{"formula": "La2RhAu3Ge4", "sg": "P-4m2", "xc": "r2SCAN meta-GGA", "plasma energy [eV]": 4.01, "rms Fermi velocity ⟨v_F²⟩^(1/2) [×10⁵ m/s]": 4.89, "bulk resistivity × electron mean free path [×10⁻¹⁶ Ω m²]": 15.7, "lowest Drude plasma frequency [eV]": 3.24, "ωp,max [eV]": 4.35, "ρ × λ (best axis) [×10⁻¹⁶ Ω m²]": 13.3}
{"formula": "Y8Ge3Te4Se", "sg": "R-3m", "xc": "r2SCAN+rVV10", "plasma energy [eV]": 3.35, "rms Fermi velocity ⟨v_F²⟩^(1/2) [×10⁵ m/s]": 6.76, "bulk resistivity × electron mean free path [×10⁻¹⁶ Ω m²]": 30.1, "lowest Drude plasma frequency [eV]": 3.09, "ωp,max [eV]": 3.48, "ρ × λ (best axis) [×10⁻¹⁶ Ω m²]": 28.7}
{"formula": "Ni2Sn5", "sg": "C2/c", "xc": "r2SCAN meta-GGA", "plasma energy [eV]": 4.67, "rms Fermi velocity ⟨v_F²⟩^(1/2) [×10⁵ m/s]": 6.72, "bulk resistivity × electron mean free path [×10⁻¹⁶ Ω m²]": 16.1, "lowest Drude plasma frequency [eV]": 3.93, "ωp,max [eV]": 5.62, "ρ × λ (best axis) [×10⁻¹⁶ Ω m²]": 11.6}
{"formula": "Sc2CoCu", "sg": "P4/mmm", "xc": "r2SCAN meta-GGA", "plasma energy [eV]": 4.07, "rms Fermi velocity ⟨v_F²⟩^(1/2) [×10⁵ m/s]": 4.47, "bulk resistivity × electron mean free path [×10⁻¹⁶ Ω m²]": 14.1, "lowest Drude plasma frequency [eV]": 2.67, "ωp,max [eV]": 4.62, "ρ × λ (best axis) [×10⁻¹⁶ Ω m²]": 11.5}